* K₆NbAsSe₈ (space group R3): PET-MAD-S 1.6 (machine-learned potential) formation energy per atom -1.2 eV atom⁻¹